PET-MAD-S 1.6 (machine-learned potential) run on BaHAt (100) surface [P4/nmm], 11.8-Å-thick slab finished: surface energy σ = 0.35 J m-2
MEAM (force field) run on MnFe3Ni [I4mm], (110) surface, 7.9 Å film finished: surface energy σ = 2.02 J m-2
DFT-HSE06 run on TaMo10 [C2/m], (110) surface, 4.1 Å film (remark: doubtful: it includes the strain energy of another functional's geometry) finished: surface energy σ = 3.30 J m-2
rev-vdW-DF2 run on BaAuSbSe3 (010) surface [P21/m], 4.1-Å-thick slab (remark: doubtful: it includes the strain energy of another functional's geometry) finished: surface energy σ = 0.44 J m-2